Crystal & Case & Functional & Remark & Change in the cell's dipole moment on adsorption (positive if its positive end points outward) [e Å] & Zero-point correction to the adsorption energy [eV] & Harmonic entropy of adsorption (250 °C, 1 bar) [J/(mol K)] \\
\hline
amorphous SiO$_{2}$ with 4.1 OH/nm² & H2 adsorbed on a full inhibitor layer of butyl(dimethylamino)dimethylsilane (bound by SiMe2(nBu)(NMe2) + H* → SiC6H15* + C2H7N; 2.1 per nm²), 1.45 nm² supercell & r2SCAN+rVV10 & one patch of a glass that a learned potential made; the slab has a lower form & 0.00 & 0.10 & -97 \\